Computed values

SiHMe3 adsorbed on bare α-quartz SiO2(0001), closed by siloxane bridges, 0.70 intact molecules per nm²
functional: HSE06-D3//r2SCAN+rVV10
remark: not checked against measurements
adsorption energy (negative if bound): -0.40 eV

BI3 adsorbed on hydroxylated α-Al2O3(0001), with 15.3 bridging OH per nm², coverage 0.73 per nm², intact
functional: rev-vdW-DF2//r2SCAN+rVV10
remark: not checked against measurements; a bond of the surface opens
adsorption energy (negative if bound): -1.65 eV

MeCHO adsorbed on Si(100)-(2×1), with one H on each dimer atom, 0.85 intact molecules per nm²
functional: rev-vdW-DF2//r2SCAN+rVV10
remark: not checked against measurements; at best metastable, as a reacted form is lower in r2SCAN+rVV10
adsorption energy (negative if bound): -0.28 eV

hydroxylated monoclinic HfO2(-111) (2.3 terminal OH and 2.3 bridging OH per nm²) with adsorbed CH2F2, 0.76 intact molecules per nm²
functional: RPBE-D3//r2SCAN+rVV10
remark: not checked against measurements
adsorption energy (negative if bound): -0.49 eV